Simulation summary

* benzene adsorbed on fluorinated α-Al2O3(0001), with 15.3 bridging F per nm², 0.73 intact molecules per nm²: r2SCAN+rVV10 (remark: not checked against measurements) adsorbate binding energy E_b (more negative = stronger binding) -0.38 eV
* filled skutterudite Co4SnSb12, r2SCAN-relaxed structure: r2SCAN with spin–orbit coupling + Boltzmann transport with a constant mean free path (remark: not checked against measurements) transverse ordinary magnetoresistance Δρ/ρ_0 (three-axis mean, B × mean free path = 100 T·nm) 2.4 %, transverse ordinary magnetoresistance Δρ/ρ_0 (three-axis mean, B × mean free path = 1000 T·nm) 66 %, longitudinal Lorentz-force magnetoresistance Δρ/ρ_0 (three-axis mean, B × mean free path = 100 T nm) 0.68 %, longitudinal Lorentz-force magnetoresistance Δρ/ρ_0 (three-axis mean, B × mean free path = 1000 T nm) 10 %
* CHCCHCO* on Ru(10-11): optB88-vdW//rev-vdW-DF2 (remark: the same calculation in rev-vdW-DF2 missed its lab check) adsorption energy ΔE_ads (exothermic negative) -4.97 eV, E_form (ref. CH4(g), H2O(g), H2(g)) 3.46 eV
* amorphous In-Ga-Zn oxide (In:Ga:Zn = 1:2:1), O atom (bonded to 2 In and 1 Ga; 3.04 Å from the defect) at interstitial H (charge +1; as a hydroxyl; nearest metals Zn at 2.4 Å, Ga at 2.4 Å, In at 2.4 Å, Ga at 2.8 Å and In at 2.8 Å): r2SCAN (remark: not checked against measurements; a learned potential made the glass; without the cell's charged background, about 0.2 eV higher per unit of positive charge; with the core hole its sign may differ) initial-state ΔBE(O 1s) vs. the O mean in the defect-free film -0.03 eV, initial-state O 1s core-level binding energy shift relative to the same atom in the defect-free structure 0.34 eV
* single bromine atom substituted into the tungsten lattice 2.2 Å beneath the (110) face: RPBE on rescaled rev-vdW-DF2 geometries (remark: the same calculation in rev-vdW-DF2 missed its lab check on pure metals) energy to replace one tungsten atom with bromine, referred to gaseous HBr less half a molecule of H2 and to solid tungsten 5.48 eV, segregation energy E_seg with respect to the same type of site at a depth of 4.4 Å (negative if this site is favoured) -0.02 eV
* the reaction Rh(C2H4)2(Cp)* → Rh(C2H4)(Cp)* + C2H4* on Rh(111) precovered with 1.9 (Cp) per nm², 1.57 nm² cell: optB88-vdW//rev-vdW-DF2 (remark: the same calculation in rev-vdW-DF2 missed its lab check on clean surfaces' barriers; any barrier to entering the layer is left out; only an estimate, as no saddle converged) transition-state energy relative to the gas-phase reactant -0.04 eV
* post-reactive complex for Rh(CH2CHCH2)3 + AlI3 → Rh(CH2CHCH2)2I + Al(CH2CHCH2)I2 (ligand exchange, gas phase), spin multiplicity 1: ωB97X-D3(BJ) Al–C distance (bond formed in the reaction) 1.95 Å, Al-C MBO (bond formed on reaction) 1.17
* AlSb [F-43m]: HSE06 (partly with r2SCAN force constants) + Boltzmann transport (3- and 4-phonon and isotope scattering) (remark: only informally compared with measurements) thermal conductivity (lattice part, 200 K) 113 W/(m·K), thermal conductivity (lattice part, 300 K) 68.6 W/(m·K), thermal conductivity (lattice part, 400 K) 47.5 W/(m·K), thermal conductivity (lattice part, 600 K) 27.8 W/(m·K) [experiment: thermal conductivity = 60 W/(m K) (298 K, undoped)]
* tetragonal rutile tin(IV) oxide, V(O) defect, charge +1, spin 1/2, about C2v symmetry, nucleus: Sn with 5 O at 2.01 to 2.06 Å, with the most spin, mean of 2 alike: HSE06 (remark: the isotropic part lacks core polarization) isotropic ¹¹⁹Sn hyperfine coupling constant A_iso -2672 MHz, axial component b of the tin-119 hyperfine tensor (A∥ = A_iso + 2b) -70.6 MHz
* gaseous Zr(MeCp)2⁺, cation of: bis(methylcyclopentadienyl)zirconium: ωB97M-V//ωB97X-D3(BJ) GS spin multiplicity 2
* aluminum atom replacing sulfur in a free-standing 2H-WS2 monolayer: HSE06 (remark: a lower bound, as the guest's own compounds aren't counted; not checked against measurements) formation energy of the neutral defect, W-rich, relative to face-centred cubic Al 2.79 eV, formation energy of the neutral defect, S-rich, relative to face-centred cubic Al 4.16 eV
* beta-trisilicon tetranitride [P63/m, no. 176], C(Si)–O(N) pair, charge -2, spin 1/2, on the N site with 3 Si at a mean 1.74 Å, about C1 symmetry, nucleus: O with 2 Si at 1.59 to 1.64 Å, part of the defect, 2.4 Å from the atom with the most spin: PBEsol on HSE06 geometries Fermi contact hyperfine coupling a_iso of ¹⁷O -28.8 MHz, ¹⁷O anisotropic HFCC A_aniso (A∥ = A_iso + 2A_aniso) -4.50 MHz, eQV_zz/h at the ¹⁷O nucleus -4.69 MHz, integrated spin magnetization in the atom's Voronoi volume 0.032 electrons